DFT results

| crystal | system | functional | remark | bond length d(O-Si) [Å] | surface–adsorbate O–Al bond length [Å] |
|---|---|---|---|---|---|
| dehydrated a-SiO₂ surface carrying free OH groups (1.4 per nm²) alongside strained, exposed Si atoms | surface O atom (bonded to Si, and to Al of the adsorbate; 0.9 Å below the adsorbate-free surface's top heavy atom) beside reacted AlEt3 (split into C4H10Al (on O) and C2H5 (on Si)), θ = 0.69 nm⁻² | r2SCAN+rVV10 | one small patch, and a learned potential made the glass; the surface is metastable, as it has a lower form; other products may be lower | 1.59 | 1.71 |